DFT results

single Pt atom adsorbed on Ti(0001) at a biaxial strain of −3% by PBEsol (remark: the program warned about an electronic state; the clean slab's structure differs between functionals) => d_min(adatom–Ti) at the saddle point of the lowest-energy hopping path 2.39 Å, height above the topmost atom of the clean surface at the saddle point of the lowest-barrier hop 1.42 Å, absolute Hirshfeld spin moment of the adatom at the saddle point of the easiest hop 0.00 Bohr magnetons